At the DFT-PBE level, chalcopyrite AgAlS₂ in I4̄2d, no. 122 shows a static k value of 8.4.
At the vdW-DF level, the (110) surface of MnCo3 in Pmmm (4.0 Å film) (remark: doubtful: the cells may differ in a second way, such as a distortion that only some of them made, so their differences needn't come from the stated change) shows a total magnetic moment per atom of 2.23 μB per atom.
According to GW (G0W0 from PBE), ScInAl2O6 in R3 has a theoretical bandgap energy of 5.26 eV.
At the DFT (r2SCAN) level, V₂CN in P4/mmm, no. 123 (remark: doubtful: it includes the strain energy of another functional's geometry) shows a ΔE_f of -0.89 eV per atom.